Calculated properties

Formula	Space group	Case	Functional	Surface energy referenced to the bulk and molecular H₂ [J/m²]
Ge3Si	P21/m	(110) surface, 10.1 Å film, hydrogen-capped	PBEsol	0.363